DFT results

Compound  Space group  Case  Theory  Remark  Ionization potential [eV]
ZnMgSe₂ (1 0 0) surface  Pmn2₁  8.2-Å-thick slab  vdW-DF-cx  -  6.0
Cs2TeI4  I4/mmm  (101) surface, 12.9 Å film  DFT-HSE06  -  5.5
Al₂BPAs₂ (112̄0) surface  P3m1  7.5-Å-thick slab  DFT-PBEsol  -  5.2
AgLuTe₂ (1 0 1) surface  P4̄2₁m  7.7-Å-thick slab  DFT-r2SCAN  -  5.5
Ga₃P₂As (1 0 0) surface  C2/m  11.8-Å-thick slab  DFT-r2SCAN  -  4.8
PtSn₂ZrSe₈  C2  freestanding sheet, 1 layer thick  BEEF-vdW  -  6.1
Sr2GeN2  Cmce  (110) surface, 9.7 Å film  DFT-PBEsol  -  2.7
NbSe₂Cl₂  P1̄  freestanding sheet, 2 monolayers  r²SCAN+D3(BJ)  -  5.4
CuAlSeTe  Cc  (010) surface, 4.1 Å film  HISS  -  6.7
VNbO₅ (1 0 0) surface  P4/nmm  13.5-Å-thick slab  DFT-PBEsol  -  7.5
RhKSe₂ (101̄0) surface  P3̄m1  9.9-Å-thick slab  WC  -  3.8
MoSTe  Pmmn  freestanding sheet, 1 layer thick  rVV10  -  5.3
α-cristobalite beryllium fluoride (0 0 1) surface  P4₁2₁2  5.0-Å-thick slab  HSE12  -  11.5
InCu₂LaO₄ (112̄0) surface  P3̄m1  7.2-Å-thick slab  DFT-r2SCAN  -  4.1
ZnCd₂PbSe₄ (0 1 0) surface  Cm  4.2-Å-thick slab  DFT-HSE06  -  6.0
Al₂In₃P₄As (0 1 0) surface  Imm2  8.1-Å-thick slab  vdW-DF2  -  5.3
TlNaO₂ (1 0 1) surface  I4₁/amd  8.5-Å-thick slab  DFT-HSE06  -  5.4
orthorhombic silicon diphosphide  Pnma  freestanding sheet, 1 layer thick  r²SCAN+rVV10  -  5.9
HgCdBeTe₃ (0 1 0) surface  Cm  4.3-Å-thick slab  DFT-PBEsol  -  5.3
AlGaAs₂ (1 0 0) surface  Imm2  9.3-Å-thick slab  DFT-r2SCAN  -  4.9
nickel tungstate (1 1 0) surface  P2/c  10.6-Å-thick slab  DFT-r2SCAN  not the ground state  7.8
Fe₃Ti₂Sb₂ (112̄0) surface  R3m  8.3-Å-thick slab  DFT-HSE06  -  4.3
K2CdSbH  P21/m  (010) surface, 9.6 Å film  DFT-PBEsol  -  3.4
Ge₂Si (101̄0) surface  P3̄m1  hydrogen-terminated film, 6.8 Å thick  DFT-HSE06  -  5.1
In₂Po₅  C2/m  freestanding sheet, 2 monolayers  HSE12  -  5.1
SrGeN₂ (1 1 0) surface  I4̄2d  8.0-Å-thick slab  DFT-r2SCAN  -  4.2
Sc₂Ge₂Te₅ (0 1 0) surface  Cm  8.8-Å-thick slab  DFT-r2SCAN  -  5.0
aluminium sulfide  -  freestanding sheet  DFT-r2SCAN  -  7.2
LiCl₂ (1 0 0) surface  P1̄  7.0-Å-thick slab  DFT-r2SCAN  -  7.6
HfSn₂SiO₆  R3  freestanding sheet, 4 monolayers  DFT (LDA)  doubtful  4.7
Mn₂MgF₆ (101̄1) surface  R3̄  9.2-Å-thick slab  DFT-r2SCAN  -  6.0
Sn₃K₂Te₅ (1 0 0) surface  C2/m  13.6-Å-thick slab  DFT-r2SCAN  -  3.9